With DFT (r2SCAN), we obtain for tetragonal AgBiOTe in P4/nmm a lattice constant a of 4.094 Å, a lattice constant c of 10.14 Å, a density of 9.000 g/cm³ and a mean distance to the nearest neighbour of 2.635 Å. Calculations on tetragonal CoGe2Zr in P4/nmm with DFT (r2SCAN) yield a lattice constant a of 3.780 Å, a lattice constant c of 8.959 Å, a density of 7.664 g/cm³ and a mean distance to the nearest neighbour of 2.542 Å.